Computed values

PET-MAD-S 1.6 (machine-learned potential) predicts that ordered PbS0.2Se0.8 in C2/m, No. 12 ((001) in-plane biaxial strain of -1%) has a volume of 28.7 Å³/atom.

optB88-vdW predicts that As1 Cs1 O4 Rb2 in I-42m, No. 121 has a mean electron effective mass of 0.42 m_e.

vdW-DF-cx gives C16H28CuN2O2 in C2/c, No. 15 ((100) in-plane biaxial strain of -2.25%) a net magnetic moment of 0.02 μB/atom.

HSE06 predicts that Ba1 O6 Sb1 Sc1 Sr1 in R3, No. 146 (using the BaSrScBiO6 cell parameters) has a mean distance to the nearest neighbour of 2.184 Å and a mean distance from the Sb site to its 6 nearest neighbours of 2.010 Å.

r2SCAN predicts that Mg1 S2 Se2 Sn3 in R-3m, No. 166 has a volume of 24.3 Å³/atom.

LDA gives As1 Co1 Zr1 in P4/nmm, No. 129 a density of states within about 0.2 eV of the Fermi level of 0.885 states/eV per atom.

LDA+SOC gives Ba2 S6 Sn1 Ti1 in P4mm, No. 99 a density of states within about 0.2 eV of the Fermi level of 0.268 states/eV per atom.

v2-sregTM predicts that Mn1 Pt7 in I4/mmm, No. 139 (using the TiPt7 cell parameters) has a density of states within about 0.2 eV of the Fermi level of 1.029 states/eV per atom, a spin polarisation near the Fermi level of 20.04 % and a largest spin moment on one atom of 3.839 μB.

r2SCAN predicts that Co1 Y1 in Cmcm, No. 63 (uniaxial strain ∥ [100]: -3%, transverse dimensions constant) has a density of states within about 0.2 eV of the Fermi level of 0.876 states/eV per atom, a mean Fermi velocity of 1.857 10⁵ m/s, an energy relative to the unstrained cell of 6.208 meV/atom and a uniaxial stress, positive in tension of -3.352 GPa.

SevenNet-l3i5+D3(BJ) (machine-learned potential) predicts that Cd4Ga6O12S in I-43m has a formation energy of -1.59 eV/atom.

rev-vdW-DF2 predicts that S1 Se2 Te1 V1 W1 in P3m1, No. 156 has a volume of 20.6 Å³/atom.

r²SCAN+D3(BJ) gives laitakarite (Bi4Se3) in R-3m (-1.2% uniaxial strain along [11-20]) a lattice constant a of 4.266 Å, a lattice constant c of 41.04 Å, a density of 8.328 g/cm³, a mean distance to the nearest neighbour of 2.939 Å, a shortest distance from Bi to its first shell of neighbours of 2.876 Å and a longest distance from Bi to its first shell of neighbours of 3.084 Å. When unstrained Bi4Se3 (laitakarite type, R-3m) is measured, a = 4.27, c = 39.97 Å.

PET-OMat-S (machine-learned potential) predicts that ordered ScP0.5Sb0.5 in P63/mmc, No. 194 has a volume of 21.9 Å³/atom.

PBEsol predicts that Al1 Ni4 Zn1 Zr2 in P-3m1, No. 164 has a density of states within about 0.2 eV of the Fermi level of 0.700 states/eV per atom, a shear modulus (Hill average) of 59.87 GPa, a Young's modulus (Hill average) of 159.9 GPa, an elastic constant C11 of 248.7 GPa, an elastic constant C12 of 129.5 GPa and an elastic constant C13 of 113.0 GPa.

CHGNet 0.3.0 (machine-learned potential) predicts that zinc-blende CdS has a longitudinal speed of sound in a polycrystal of 3.263 km/s, a transverse speed of sound in a polycrystal of 1.098 km/s and an elastic Debye temperature of 125.2 K. Measurements on CdS (P63mc) find a longitudinal speed of sound of 4.5 km/s (single crystal, 300 K, piezoelectrically active mode) and a transverse speed of sound of 1.79 km/s. Measurements on CdS (wurtzite, P63mc) find a Debye temperature of 219 K (0 K).

r2SCAN predicts that F6 Si1 Sr1 in R-3, No. 148 has a formation energy of -3.78 eV/atom.

PBEsol gives As3 Li1 O8 in C2/m, No. 12 a calculated band gap of 1.48 eV.

PBEsol predicts that O1 Sr1 Te1 Zn1 in P63mc, No. 186 has a lattice constant a of 4.153 Å, a lattice constant c of 12.28 Å, a density of 5.371 g/cm³ and a mean distance to the nearest neighbour of 2.224 Å.

PET-OMat-S (machine-learned potential) predicts that PdAu6Ga in I4/mmm has an elastic constant C44 of 14.47 GPa, a Poisson's ratio (Hill average) of 0.448, a longitudinal speed of sound in a polycrystal of 3.031 km/s, a transverse speed of sound in a polycrystal of 0.931 km/s and an elastic Debye temperature of 122.0 K.

PET-OMat-S (machine-learned potential) predicts that Co3 Fe2 Ni1 Pt2 in I-4m2, No. 119 (remark: without LO-TO splitting) has a highest zone-center phonon frequency of 229 cm-1.

HISS gives Na2 Sb2 Th1 in P-3m1, No. 164 (sheared by +2.25% between the [1-100] and [11-20] axes) (remark: doubtful: the k-points may have missed a band edge, or a crossing of bands) a calculated smallest direct gap of 1.729 eV.

PBEsol predicts that Nb2 Sc1 Si2 Ti1 in Ima2, No. 46 has a volume of 17.0 Å³/atom.

r2SCAN gives S1 Tl2 in P-3m1, No. 164 (using the Tl2Se cell parameters) a calculated smallest direct gap of 0.544 eV. Experimentally, unstrained S1 Tl2 (R-3) has a band gap of 1.2 eV.

N12 gives Li1 Pt1 Ta1 Zn1 in F-43m, No. 216 a hole mass (harmonic mean over directions) of 0.358 m_e, a shear modulus (Hill average) of 83.51 GPa, a Young's modulus (Hill average) of 215.0 GPa, an elastic constant C11 of 223.1 GPa and an elastic constant C12 of 141.1 GPa.